First-principles data

crystal & space group & system & theory & remark & result \\
\hline
Ag2Pd3Sn2 & R3m & - & PET-OMAD-S (machine-learned potential) & - & G_VRH 22.88 GPa; VRH-averaged elastic modulus E 64.48 GPa; single-crystal elastic constant C11 163.0 GPa; single-crystal elastic constant C12 119.6 GPa; single-crystal elastic constant C13 85.97 GPa; single-crystal elastic constant C33 158.7 GPa \\
Mg2ZnO3 & I4/mmm, no. 139 & external pressure of 8 GPa & HSE06+BSE & - & n at 589 nm including e–h interaction 1.881 \\
HfRuRhGa & F-43m, no. 216 & (001) biaxial strain, ε = +1.5% & HSE & without LO-TO splitting & highest Γ-point phonon frequency 224 1/cm \\
Mg4SnGeO8 & P3m1, no. 156 & - & GGA-PBEsol & - & static dielectric constant 11.1 \\